gas-phase abstraction pathway from TiBr₄ + H to TiBr₃ + HBr; ωB97M-V//ωB97X-D3(BJ); κ_Eckart (highest TS, 100 °C): 2.9; κ_Eckart (highest TS, 200 °C): 1.9; κ_Eckart (highest TS, 300 °C): 1.6; κ_Eckart (highest TS, 400 °C): 1.4
NiAl in Pm-3m, [1-11] step on the (110) surface, no reconstruction, monolayer-high; LDA on rescaled PBEsol geometries (remark: the same calculation in r2SCAN+rVV10 missed its lab check); edge energy per length divided by that of the step parallel to [001]: 1.52; E_step per unit length (extrapolated to L → ∞ from terrace widths L = 5.8–12.9 Å): 140.2 meV/Å
a-Si₂N₂O surface with 1.7 NH₂ nm⁻², 3.4 OH nm⁻² and 3.4 NH nm⁻², reaction O-H* + Ru(tmm)(CO)3 → O-Ru(CO)3(tmm·H)* (Ru(tmm)(CO)3 = tricarbonyl(trimethylenemethane)ruthenium), cell footprint 1.18 nm², gas pressure set to 10 Pa; transition-state theory on rev-vdW-DF2//r²SCAN+rVV10 (remark: this method missed its lab check on sticking probabilities; its edge-sharing tetrahedra may be unusually reactive; one patch of a glass that a learned potential made; the product can fall back, so it assumes a further step that takes 1 s; the slab has a lower form); log10(net TOF / s⁻¹) at 150 °C, without competing reactions: -10.8; log10(net TOF / s⁻¹) at 250 °C, without competing reactions: -11.4; log10(net TOF / s⁻¹) at 350 °C, without competing reactions: -11.8; log10(net TOF / s⁻¹) at 450 °C, without competing reactions: -12.1
antipolar orthorhombic (Pbca) HfO2 with Ti on 6.25% of the cation sites, clamped to the polar phase's (111) plane at 0% biaxial strain, in its own lowest orientation, one quasi-random Hf30Ti2O64 cell; DFT (PBEsol) (remark: not checked against measurements); shortest edge length of the pseudo-cubic unit cell: 4.980 Å; intermediate pseudo-cubic cell parameter: 5.033 Å; length of the longest pseudocubic cell edge: 5.210 Å
O interstitial in amorphous In-Ga-Zn-O (In:Ga:Zn = 2:1:2), site of a peroxide dumbbell at defect charge 0, one O lying 2.00 Å from Zn and 2.14 Å from In, its partner 1.93 Å from Zn and 2.27 Å from In; DFT (r2SCAN) (remark: a learned potential made the glass; not checked against measurements, and a related check on crystals missed; one site in one model); (0/2-) CTL above the VBM: 0.98 eV
cubic zinc-blende GaN with 25% of the cations substituted by La, fully relaxed Ga₃₆La₁₂N₄₈ supercell, one special quasi-random structure; r²SCAN+rVV10; effective coordination number of gallium: 3.9; average first-shell bond length of Ga: 1.974 Å; effective coordination number of lanthanum: 4.0; average first-shell bond length of La: 2.357 Å; effective coordination number of nitrogen: 3.3; average first-shell bond length of N: 1.995 Å
gaseous [MoO2Cl2]2; PBE0-D3(BJ); molecular dipole moment: 0.00 D; ε_HOMO: -9.86 eV; calculated H-L gap: 5.91 eV; zero-point vibrational energy: 51.3 kJ/mol; molar entropy under standard conditions of pressure, 298 K: 509 J/(mol K); harmonic frequency of the mode with the highest IR intensity: 1007 cm⁻¹
Mg on Al's site in a stack of amorphous Al2O3 between Mo(110) electrodes, 2.9 Å from the electrode's outer plane at interface 1, at a site bonded to 4 O, 8.9×10¹³ per cm²; hybrid DFT (HSE06) (remark: one site in one model; includes another atom's leaving its site; includes a wider rearrangement of the stack; a hybrid's energy for a metal is a doubtful reference; not checked against measurements); formation energy at the electrode's Fermi level (against hcp Mg and fcc Al): -0.03 eV
ZrF₄ in amorphous form, reaction Zr* + 4 F* + 2 Al(CH3)3(g) → Zr vacancy + ZrF2(CH3)2(g) + 2 AlF(CH3)2(g) at a top Zr atom (originally bonded to 6 F), surface unit cell of 1.39 nm²; HSE06-D3(BJ)//r²SCAN+rVV10 (remark: r2SCAN+rVV10 missed its lab check on which materials etch; one site of one small amorphous model); overall reaction energy, normalized per atom removed: 3.28 eV
Re on free-standing 1L h-BN with a V_B whose 3 under-coordinated rim atoms are replaced by O, adsorbed state, relaxed; r²SCAN+rVV10; Bader charge of Re: 0.05 e; site-projected moment of Re (Hirshfeld scheme): 4.91 Bohr magnetons; total spin magnetic moment: 5 Bohr magnetons; distance of closest approach between Re and O atoms: 3.04 Å
a-In–Ga–Zn–O with cation ratio In:Ga:Zn = 2:3:1, O atom (bonded to 1 In and 2 Ga; 2.86 Å from the defect) at an O vacancy holding one H (charge +1; as H on metal; the missing O was bonded to 2 In, 1 Ga and 1 Zn; nearest metals Ga at 1.8 Å, In at 2.1 Å, Zn at 2.5 Å, In at 2.5 Å and In at 3.6 Å); LAK on r²SCAN geometries (remark: such values missed their lab check; a learned potential made the glass); ¹⁷O QCC (C_Q): 4.08 MHz
La₂Rh₇ in R-3m, after r2SCAN structural relaxation; hybrid DFT (HSE06); ballistic conductance per unit area across the (0001) plane: 0.382 ×10¹⁵ S/m²; ballistic conductance per unit area across the (10-10) plane: 0.631 ×10¹⁵ S/m²; ballistic conductance per unit area across the (11-20) plane: 0.650 ×10¹⁵ S/m²; ballistic conductance per unit area across the (10-11) plane: 0.628 ×10¹⁵ S/m²
β-Si₃N₄ in P6₃/m, Na_Si, at the chemical-potential limit giving the lowest formation energy, Δμ(Na) = -0.97 eV, Δμ(Si) = -1.6 eV (elemental references); r²SCAN with HSE06 band edges (remark: not converged with the cell's size; not checked against measurements); formation energy (charge +2, Fermi level at VBM): 7.57 eV; formation energy (charge 0, Fermi level at VBM): 8.47 eV; formation energy (charge -1, Fermi level at VBM): 9.75 eV; formation energy (charge -2, Fermi level at VBM): 11.61 eV
Σ29 (423)[11-2] symmetric tilt grain boundary in bcc Mo; r²SCAN + Landauer transport (remark: this method missed its lab check; may not be converged); resistance-area product: 0.837 fΩ m²; electron reflection coefficient R (mean): 50.1 %; Landauer conductance per unit area: 0.5978 ×10¹⁵ S/m²
cyclo[CCH₂CH₂CHCHCHCH₂CH]* on Al-terminated θ-CuAl₂(001); r²SCAN+rVV10//rev-vdW-DF2 (remark: the same calculation in rev-vdW-DF2 missed its lab check); formation energy referenced to gas-phase CH₄ and H₂: 8.68 eV
amorphous form of InGaZnO₄, Zn atom (bonded to 4 O; 3.96 Å from the defect) at an O vacancy (charge 0; the missing O was bonded to 1 In, 1 Ga and 1 Zn; nearest metals Ga at 1.7 Å, Zn at 1.8 Å, In at 2.4 Å, Zn at 3.2 Å and In at 3.4 Å); LAK on r²SCAN geometries (remark: such values missed their lab check; a learned potential made the glass); ⁶⁷Zn quadrupole coupling constant (C_Q): -22.7 MHz
an isolated pair of neutral Si and Ti atoms, lowest electronic state found, spin-unrestricted; scalar-relativistic MP2 (remark: unlike r2SCAN's); N↑ − N↓ at 0.3 Å separation: 4; N↑ − N↓ at 0.8 Å separation: 6; N↑ − N↓ at 1.2 Å separation: 0.00; N↑ − N↓ at 1.3 Å separation: 0.00; N↑ − N↓ at 2 Å separation: 0.00
SiCl4 adsorbed on bare zinc-blende ZnS(110), coverage 0.82 per nm², reacted: split into SiCl3 (on S and Zn) and Cl (on Zn), 1 Si-Cl bond opened; rev-vdW-DF2//r²SCAN+rVV10 (remark: the same calculation in r2SCAN+rVV10 missed its lab check; other products may be lower); reactive adsorption energy from the gas (negative if exothermic): -0.55 eV
gas-phase reaction [Ga(SH)3]2 → 2 Ga(SH)3; a collision-limit estimate on ωB97M-V//PBE0-D3(BJ) (remark: not checked against measurements); upper bound on log10(k∞/s⁻¹) at 200 °C: 8.8; upper bound on log10(k∞/s⁻¹) at 300 °C: 10.5; upper bound on log10(k∞/s⁻¹) at 400 °C: 11.8
isolated system of one neutral scandium atom and one neutral lutetium atom, lowest electronic state found, relative to the separated-atom limit; scalar-relativistic MP2 (remark: not checked against measurements; far from CCSD(T), as second order isn't enough); energy relative to the separated atoms at R = 1.4 Å: 22.07 eV; energy relative to the separated atoms at R = 1.5 Å: 14.42 eV; energy relative to the separated atoms at R = 1.6 Å: 9.127 eV
isolated system of one neutral potassium atom and one neutral rhodium atom, lowest state found, positive when the dipole vector (− to +) points toward Rh; scalar-relativistic r²SCAN; electric dipole moment μ(r = 1.2 Å): 1.51 D; electric dipole moment μ(r = 1.3 Å): 1.02 D; electric dipole moment μ(r = 1.4 Å): 0.37 D; electric dipole moment μ(r = 1.5 Å): -0.35 D; electric dipole moment μ(r = 1.6 Å): -1.08 D; electric dipole moment μ(r = 1.8 Å): -2.46 D
amorphous HfO₂ surface bearing 6.7 OH groups per nm², reaction Hf(NMe2)4 → HfC8H24N4(H)* (in which the surface's O-H bond parts, with what it took from the surface in brackets; Hf(NMe2)4 = tetrakis(dimethylamido)hafnium) at a full inhibitor layer of 1,3-dimethylimidazol-2-ylidene (bound by IMe + H* → C5H9N2*; 0.8 per nm²), cell footprint 1.19 nm², gas pressure set to 10 Pa; transition-state theory on rev-vdW-DF2//r²SCAN+rVV10 (remark: not checked against measurements; crowded by its periodic images; one patch of a glass that a learned potential made; other bonds change too; the product can fall back, so it assumes a further step that takes 1 s; with estimated vibrations); log10(net TOF / s⁻¹) at 150 °C, without competing reactions: 2.8; log10(net TOF / s⁻¹) at 250 °C, without competing reactions: -1.7; log10(net TOF / s⁻¹) at 350 °C, without competing reactions: -4.7
Ir(111) with one fcc-bound O atom per four top-layer Ir atoms (2×2 periodicity), surface Ir atom (bonded to 9 Ir, and to Cl of the adsorbate; 1.2 Å below the adsorbate-free surface's top heavy atom; one of 3 alike) beside reacted SiMeCl3 (split into CH3Cl2Si (on Ir and O) and Cl (on Ir)), coverage = 0.98/nm2; r²SCAN+rVV10 (remark: other products may be lower); minimum Ir–Ir bond length: 2.67 Å; largest bond length d(Ir–Ir): 2.75 Å; Ir–Cl bond length to the adsorbate: 2.48 Å
aqueous [Y(C₅H₇O₂)(H₂O)₆]²⁺ ion, dodecahedral, singlet, ligand bound by 2 carbonyl O; ligand, in any protonation state: acetylacetonate; B3LYP-D4/C-PCM with no outer waters; harmonic frequency of the highest-energy normal mode: 3837 cm⁻¹
gas-phase reaction SiCl3N(C(CH3)(NCH3))(CH3) → SiCl3NC(CH3)(NCH3) + CH3; ωB97M-V//PBE0-D3(BJ) (remark: not checked against measurements); ΔH_298K of reaction: 361.8 kJ/mol
bare Ru(0001), reacted Si2Cl6 (split into ClSi (on Ru), 3 × Cl (on Ru) and Cl2Si (on Ru)), coverage 0.99 per nm²; r²SCAN on r²SCAN+rVV10 geometries (remark: other products may be lower); WF after adsorption: 4.98 eV
K adatom on a free-standing GaSe monolayer containing a single top-layer Se vacancy; rev-vdW-DF2 on r²SCAN+rVV10 geometries (remark: not checked against measurements; may not be converged); permeation barrier through the sheet from the upper side, relative to the adsorption site where the atom lands: 3.12 eV; through-sheet diffusion barrier from below, starting at the landing site: 3.16 eV
non-crystalline In-Zn oxide of metal composition In:Zn = 1:5, Zn atom (bonded to 5 O at 2.02 to 2.28 Å), melt-quench model no. 2, without defects; HSE06 on r²SCAN geometries (remark: such values missed their lab check; a learned potential made the glass); ⁶⁷Zn quadrupole coupling constant (C_Q): 17.1 MHz
gas-phase reaction GeH3(OH) → GeH2 + H2O; transition-state theory on r²SCAN-D4//PBE0-D3(BJ) (remark: not checked against measurements); log10[k∞(200 °C)/s⁻¹]: -11.5; log10[k∞(300 °C)/s⁻¹]: -7.1; log10[k∞(400 °C)/s⁻¹]: -4.0
the gas-phase reaction WF6 + cyclo[NHSiH2NHSiH2] → W(NHSiH2NHSiH2F)F5, second reactant: a molecular model of a silazane ring of two Si; surface modeled: silicon nitride; r²SCAN-D4//ωB97X-D3(BJ) (remark: not checked against measurements; a structure keeps a stray imaginary mode); 298 K activation enthalpy for the singlet channel measured from the separated-reactant asymptote: -3.6 kJ/mol
Si in Fd-3m, Bi substituting for Si at the 90° Shockley partial, Burgers vector 1/6⟨112⟩, line along ⟨110⟩, glide plane (111), core structure: glide set, with the double-period reconstruction, one defect per 15.4 Å of line; DFT (r2SCAN); distance between bismuth and its closest atom in the bulk, charge +1: 2.62 Å; Löwdin partial charge of Bi in the bulk for the +1 charge state: 0.31 e
a-In–Ga–Zn–O with cation ratio In:Ga:Zn = 1:1:2, O atom (neighbours Ga at 1.84 Å (which has 3 O), Ga at 1.92 Å (5 O), In at 2.21 Å (6 O); 2.84 Å from the defect) at an O vacancy (charge +1; the missing O was bonded to 1 Ga and 2 Zn; nearest metals Ga at 1.8 Å, Zn at 2.0 Å, Zn at 2.4 Å, Zn at 3.5 Å and Zn at 3.7 Å); LAK on r²SCAN geometries (remark: a learned potential made the glass; this form is never the stable one in HSE06); integrated s spin density within the atom's PAW sphere: 0.008 electrons; p-orbital spin population in the atom's PAW sphere: 0.066 electrons